DFT results

formula & space group & case & functional & result \\
\hline
InI & Cmcm & - & DFT (LDA) & directionally averaged hole effective mass (harmonic mean) 0.172 m_0 \\
TiNiSi & F-43m & +2.4% strain along [001], no Poisson relaxation & DFT (LDA) & directionally averaged hole effective mass (harmonic mean) 1.115 m_0; energy relative to the unstrained structure 6.821 meV atom⁻¹ \\